{"formula": "CoBr2Cl", "sg": "Cmcm", "xc": "rev-vdW-DF2", "E_mix (ref. CoCl3 and CoBr3, both P63/mcm) [meV/atom]": -1.895}
{"formula": "ordered CoBr0.5Cl2.5", "sg": "No. 38", "xc": "PET-OMat-S (machine-learned potential)", "remark": "doubtful: it includes the strain energy of another functional's geometry", "E_mix (ref. CoCl3 and CoBr3, both P63/mcm) [meV/atom]": -0.977}